DFT results

Compound	Space group	System	Functional	Result
ZrTiSn₂Se₂	P4mm, no. 99	at 4 GPa	HSEsol	density of states N(E) averaged over approximately EF ± 0.2 eV 0.220 states/eV per atom
MnCdNi₂	I4/mmm, no. 139	-	r2SCAN	density of states N(E) averaged over approximately EF ± 0.4 eV 0.346 states/eV per atom; largest local spin magnetic moment μ_spin 4.001 μ_B; orbital contribution to the magnetic moment of the most magnetic element 0.013 μ_B